| Formula | Symmetry | Case | Functional | Result |
|---|---|---|---|---|
| Mg4NiCu2 | R-3m | - | PBEsol | E_form 0.0 eV/atom |
| VFeRh14 | P4/mmm | neutral missing Rh atom (Va_{Rh}) (site 4 of 5), supercell size: 32 atoms, reference: pure elements | PET-OMat-S (machine-learned potential) | energy of formation 2.2 eV |